First-principles data

| Formula | System | Theory | Remark | Equilibrium length of the newly formed Cl-Al bond in the optimized product structure [Å] |
|---|---|---|---|---|
| fluorinated α-Al2O3(0001) with 15.3×10¹⁴ F/cm² | ligand transfer F* + AlCl(CH3)2 → Cl* + AlF(CH3)2, which hands Cl to a top Al atom (originally bonded to 3 O and 3 F; already with 1 Cl in place of as many F), 1.37 nm² cell | r²SCAN+rVV10 | a surface atom is also pulled from its site; the product has a lower form | 2.06 |